DFT results

r2SCAN+rVV10 on rescaled r2SCAN geometries gives H at a vacancy trap on the W sublattice of tungsten disilicide in I4/mmm, No. 139 (H coordinated by 1 Si) (remark: not checked against measurements) a binding energy of interstitial hydrogen to the vacancy excluding ZPE (positive for attraction) of 0.76 eV and a H–vacancy binding energy (relative to interstitial H, positive for attraction, with r2SCAN ZPE correction) of 0.80 eV. RPBE on rescaled r2SCAN geometries predicts that H at a vacancy trap on the B sublattice of niobium diboride in P6/mmm, No. 191 (H coordinated by 1 B) (remark: not checked against measurements; the real crystal is probably full of vacancies, unlike this ideal one) has a binding energy of interstitial hydrogen to the vacancy excluding ZPE (positive for attraction) of 1.50 eV and a H–vacancy binding energy (relative to interstitial H, positive for attraction, with r2SCAN ZPE correction) of 1.52 eV. r2SCAN+rVV10 on rescaled r2SCAN geometries predicts that H trapped at a vacancy of Co in CoSi2 in Fm-3m (H next to 2 Si) (remark: not checked against measurements) has a binding energy of interstitial hydrogen to the vacancy excluding ZPE (positive for attraction) of 0.39 eV and a H–vacancy binding energy (relative to interstitial H, positive for attraction, with r2SCAN ZPE correction) of 0.44 eV. r²SCAN gives H at a vacancy trap on the Si sublattice of tantalum disilicide in P6_222, No. 180 (hydrogen with 2 Ta and 2 Si in its coordination shell) (remark: not checked against measurements) a binding energy of interstitial hydrogen to the vacancy excluding ZPE (positive for attraction) of 0.97 eV and a ZPE-corrected binding energy of interstitial hydrogen to the vacancy (positive for attraction) of 1.00 eV.